First-principles data

| crystal | symmetry | system | theory | remark | result |
|---|---|---|---|---|---|
| quartz (silicon dioxide) | P3221, no. 154 | S_O–Mg_Si, charge +1, spin 1/2, about C1 symmetry, nucleus: S with 1 O at 1.59 Å and 1 Si at 2.32 Å, part of the defect and with the most spin | PBEsol on HSE06 geometries | this charge is never the stable one | quadrupole coupling constant (QCC) eQV_zz/h for sulfur-33 -37.1 MHz; Voronoi spin population of the atom 0.609 electrons |
| beta-gallia | C2/m, no. 12 | S_O–Fe_Ga, charge 0, spin 5/2, on the O site with 3 Ga at a mean 1.91 Å and the Ga site with 6 O at a mean 2.00 Å, about C1 symmetry, nucleus: S with 2 Ga at 2.18 to 2.28 Å and 1 Fe at 2.31 Å, part of the defect, 2.31 Å from the atom with the most spin | HSE06 | - | quadrupole coupling constant (QCC) eQV_zz/h for sulfur-33 -7.99 MHz; EFG asymmetry (Vxx − Vyy)/Vzz 0.79; Voronoi spin population of the atom 0.136 electrons; PAW-sphere s spin population of the atom 0.008 electrons; p-projected spin magnetization within the atom's PAW sphere 0.087 electrons |
| 4H-silicon carbide | - | S_C–S_C, 4H polytype, charge +1, spin 1/2, on the hexagonal site of C and the quasi-cubic site of C, about Cs symmetry, nucleus: S with 4 Si at 2.12 to 2.29 Å, part of the defect, 2.29 Å from the atom with the most spin | r²SCAN on HSE06 geometries | - | quadrupole coupling constant (QCC) eQV_zz/h for sulfur-33 4.22 MHz; Voronoi spin population of the atom 0.018 electrons |